Simulation summary

cubic indium phosphide (space group No. 216), boron substitutional on phosphorus, defect charge -2, concentration 1e20 cm⁻³, carrier-phonon scattering not included | r2SCAN + T-matrix and Boltzmann transport (remark: this method missed its lab check on dopants that give free carriers; the defect's scattering is probably a little low) | loss of lattice thermal conductivity (LTC) at 300 K: 39 % | thermal resistivity increment ΔW (300 K): 10 m K/kW
beta-silicon carbide, fluorine substitutional on carbon, charge state +1, off-center F, free-carrier scattering neglected, defect concentration 1×10²⁰ cm⁻³ | r2SCAN + T-matrix and Boltzmann transport (remark: this method missed its lab check on dopants that give free carriers; the defect's scattering is probably a little low; may not be converged in the phonon mesh; its structure depends on the supercell's size) | loss of lattice thermal conductivity (LTC) at 300 K: 58 % | thermal resistivity increment ΔW (300 K): 2.8 m K/kW
C (space group Fd-3m), Na on C's site, neutral, 3 unpaired electrons, 1e20 defects/cm³ | HSE06 (partly with r2SCAN force constants) + T-matrix and Boltzmann transport (remark: the same calculation in r2SCAN missed its lab check; leaves out scattering by the defect's spin or reorientation; from a small supercell, whose images affect the defect strongly; rough, as an atom is too loosely held to be harmonic) | loss of lattice thermal conductivity (LTC) at 300 K: 77 % | thermal resistivity increment ΔW (300 K): 1.3 m K/kW
zinc-blende InAs (space group F-43m), interstitial F, charge -1, no free-carrier scattering, 1e20 defects/cm³ | r2SCAN + T-matrix and Boltzmann transport (remark: this method missed its lab check on dopants that give free carriers; the defect's scattering is probably a little low; the host's gap nearly or wholly closes in this functional) | loss of lattice thermal conductivity (LTC) at 300 K: 31 % | thermal resistivity increment ΔW (300 K): 18 m K/kW
c-boron nitride, tungsten substitutional on boron, charge state q = 0, spin S = 1/2, defect density 1×10²⁰ cm⁻³ | HSE06 (partly with r2SCAN force constants) + T-matrix and Boltzmann transport (remark: the same calculation in r2SCAN missed its lab check; leaves out scattering by the defect's spin or reorientation; from a small supercell, whose images affect the defect strongly; the force constants are rough) | loss of lattice thermal conductivity (LTC) at 300 K: 70 % | thermal resistivity increment ΔW (300 K): 2.6 m K/kW
sapphire (alumina), scandium substitutional on aluminum, direction-averaged, at a neutral defect density of 1e20 cm^-3 | PBEsol (partly with r2SCAN force constants) + T-matrix and Boltzmann transport (remark: the same calculation in r2SCAN missed its lab check) | loss of lattice thermal conductivity (LTC) at 300 K: 12 % | thermal resistivity increment ΔW (300 K): 3.7 m K/kW
zinc-blende boron phosphide, B vacancy, defect charge -3, concentration 1e20 cm⁻³, carrier-phonon scattering not included | HSE06 (partly with r2SCAN force constants) + T-matrix and Boltzmann transport (remark: the same calculation in r2SCAN missed its lab check on dopants that give free carriers; from a small supercell, whose images affect the defect strongly; a lower structure may have been missed; this charge state may not be the stable one) | loss of lattice thermal conductivity (LTC) at 300 K: 66 % | thermal resistivity increment ΔW (300 K): 3.6 m K/kW
beta-gallium oxide (space group No. 12), nickel substitutional on gallium, octahedral Ga site, charge -1, 2 unpaired electrons, no free-carrier scattering, 1e20 defects/cm³, averaged over directions | r2SCAN + T-matrix and Boltzmann transport (remark: this method missed its lab check on dopants that give free carriers; the defect's scattering is probably a little low; leaves out scattering by the defect's spin or reorientation; probably a little high, from the phonon mesh) | loss of lattice thermal conductivity (LTC) at 300 K: 3.0 % | thermal resistivity increment ΔW (300 K): 1.6 m K/kW
zinc-blende GeSi, lanthanum substitutional on germanium, ordered structure, charge state -1, off-center La resembling an interstitial–vacancy pair, free-carrier scattering neglected, defect concentration 1 × 10²⁰ cm⁻³ | HSE06 (partly with r2SCAN force constants) + T-matrix and Boltzmann transport (remark: the same calculation in r2SCAN missed its lab check on dopants that give free carriers; from a small supercell, whose images affect the defect strongly; the real, disordered material conducts heat much less well; rough, as an atom is too loosely held to be harmonic) | loss of lattice thermal conductivity (LTC) at 300 K: 83 % | thermal resistivity increment ΔW (300 K): 37 m K/kW
cubic magnesium oxide (space group No. 225), vanadium substitutional on magnesium, neutral charge state, spin moment 3 μ$_B$, defect density 1×10²⁰ cm⁻³ | r2SCAN + T-matrix and Boltzmann transport (remark: this method missed its lab check; leaves out scattering by the defect's spin or reorientation) | loss of lattice thermal conductivity (LTC) at 300 K: 9.7 % | thermal resistivity increment ΔW (300 K): 2.0 m K/kW
w-aluminum nitride, platinum substitutional on aluminum, orientationally averaged, 1×10²⁰ cm⁻³ defects in the -3 charge state, Pt displaced from the lattice site on relaxation, without phonon–carrier scattering | r2SCAN + T-matrix and Boltzmann transport (remark: this method missed its lab check on dopants that give free carriers; the defect's scattering is probably a little low) | loss of lattice thermal conductivity (LTC) at 300 K: 78 % | thermal resistivity increment ΔW (300 K): 10 m K/kW
zinc-blende gallium arsenide (space group No. 216), silver substitutional on gallium, defect charge -2, concentration 1e20 cm⁻³, carrier-phonon scattering not included | PBEsol (partly with r2SCAN force constants) + T-matrix and Boltzmann transport (remark: the same calculation in r2SCAN missed its lab check on dopants that give free carriers; the defect's scattering is probably a little low) | loss of lattice thermal conductivity (LTC) at 300 K: 41 % | thermal resistivity increment ΔW (300 K): 19 m K/kW
hexagonal indium nitride, arsenic substitutional on indium, q = +2, defect density 1×10²⁰ cm⁻³, without phonon-carrier scattering, orientational average | HSE06 (partly with r2SCAN force constants) + T-matrix and Boltzmann transport (remark: the same calculation in r2SCAN missed its lab check on dopants that give free carriers; the defect's scattering is probably a little low) | loss of lattice thermal conductivity (LTC) at 300 K: 48 % | thermal resistivity increment ΔW (300 K): 6.9 m K/kW
zinc-blende gallium phosphide (space group No. 216), hydrogen substitutional on phosphorus, charge state +2, off-center H, free-carrier scattering neglected, defect concentration 1×10²⁰ cm⁻³ | HSE06 (partly with r2SCAN force constants) + T-matrix and Boltzmann transport (remark: the same calculation in r2SCAN missed its lab check on dopants that give free carriers; the defect's scattering is probably a little low; rough, as an atom is too loosely held to be harmonic) | loss of lattice thermal conductivity (LTC) at 300 K: 78 % | thermal resistivity increment ΔW (300 K): 31 m K/kW
zinc-blende aluminum phosphide (space group No. 216), silicon substitutional on phosphorus, defect charge -1, concentration 1e20 cm⁻³, carrier-phonon scattering not included | PBEsol (partly with r2SCAN force constants) + T-matrix and Boltzmann transport (remark: the same calculation in r2SCAN missed its lab check on dopants that give free carriers; the defect's scattering is probably a little low; the change in the bonds probably reaches beyond the atoms calculated) | loss of lattice thermal conductivity (LTC) at 300 K: 13 % | thermal resistivity increment ΔW (300 K): 1.8 m K/kW
rhombohedral indium gallium zinc oxide (space group No. 160), iron substitutional on zinc, orientationally averaged, ordered configuration, 1×10²⁰ cm⁻³ defects in the +1 charge state with 5 unpaired electrons each, without scattering by free carriers | HSE06 (partly with r2SCAN force constants) + T-matrix and Boltzmann transport (remark: the same calculation in r2SCAN missed its lab check on dopants that give free carriers; the defect's scattering is probably a little low; leaves out scattering by the defect's spin or reorientation; the real, disordered material conducts heat much less well; probably a little high, from the phonon mesh) | loss of lattice thermal conductivity (LTC) at 300 K: 4.2 % | thermal resistivity increment ΔW (300 K): 1.7 m K/kW
wurtzite beryllium oxide, lithium substitutional on beryllium, q = -1, defect density 1×10²⁰ cm⁻³, without phonon-carrier scattering, orientational average | HSE06 (partly with r2SCAN force constants) + T-matrix and Boltzmann transport (remark: the same calculation in r2SCAN missed its lab check on dopants that give free carriers; the defect's scattering is probably a little low) | loss of lattice thermal conductivity (LTC) at 300 K: 35 % | thermal resistivity increment ΔW (300 K): 1.4 m K/kW
zinc-blende boron arsenide, selenium substitutional on arsenic, defect charge +1, concentration 1e20 cm⁻³, carrier-phonon scattering not included | HSE06 (partly with r2SCAN force constants) + T-matrix and Boltzmann transport (remark: the same calculation in r2SCAN missed its lab check on dopants that give free carriers) | loss of lattice thermal conductivity (LTC) at 300 K: 48 % | thermal resistivity increment ΔW (300 K): 0.57 m K/kW
diamond cubic silicon, zinc interstitial defect, 1 × 10²⁰ neutral defects per cubic centimeter | PBEsol (partly with r2SCAN force constants) + T-matrix and Boltzmann transport (remark: the same calculation in r2SCAN missed its lab check; from a small supercell, whose images affect the defect strongly) | loss of lattice thermal conductivity (LTC) at 300 K: 51 % | thermal resistivity increment ΔW (300 K): 8.0 m K/kW
wurtzite GaN (space group P63mc), Mg on Ga's site, charge -1, no free-carrier scattering, 1e20 defects/cm³, averaged over directions | HSE06 (partly with r2SCAN force constants) + T-matrix and Boltzmann transport (remark: the same calculation in r2SCAN missed its lab check on dopants that give free carriers; the defect's scattering is probably a little low) | loss of lattice thermal conductivity (LTC) at 300 K: 29 % | thermal resistivity increment ΔW (300 K): 1.7 m K/kW
diamond-cubic Ge (space group Fd-3m), interstitial B, charge +1, no free-carrier scattering, 1e20 defects/cm³ | PBEsol (partly with r2SCAN force constants) + T-matrix and Boltzmann transport (remark: the same calculation in r2SCAN missed its lab check on dopants that give free carriers; from a small supercell, whose images affect the defect strongly; the host's gap nearly or wholly closes in this functional; the force constants are rough) | loss of lattice thermal conductivity (LTC) at 300 K: 29 % | thermal resistivity increment ΔW (300 K): 8.2 m K/kW
bixbyite In2O3 (space group Ia-3), Zr on In's site, C2-symmetric In site, charge +1, no free-carrier scattering, 1e20 defects/cm³ | HSE06 (partly with r2SCAN force constants) + T-matrix and Boltzmann transport (remark: the same calculation in r2SCAN missed its lab check on dopants that give free carriers; the defect's scattering is probably a little low) | loss of lattice thermal conductivity (LTC) at 300 K: 2.2 % | thermal resistivity increment ΔW (300 K): 1.8 m K/kW
wurtzite ZnO (space group P63mc), Er on Zn's site, charge +1, no free-carrier scattering, 1e20 defects/cm³, averaged over directions | r2SCAN + T-matrix and Boltzmann transport (remark: this method missed its lab check on dopants that give free carriers; the defect's scattering is probably a little low) | loss of lattice thermal conductivity (LTC) at 300 K: 45 % | thermal resistivity increment ΔW (300 K): 17 m K/kW
β-silicon nitride (space group No. 176), gold substitutional on silicon, orientationally averaged, 1×10²⁰ cm⁻³ defects in the -3 charge state, Au displaced from the lattice site on relaxation, without phonon–carrier scattering | r2SCAN + T-matrix and Boltzmann transport (remark: this method missed its lab check on dopants that give free carriers; the defect's scattering is probably a little low; this method makes the pure crystal's conductivity far too high; a defect's relative effect may be much too large) | loss of lattice thermal conductivity (LTC) at 300 K: 81 %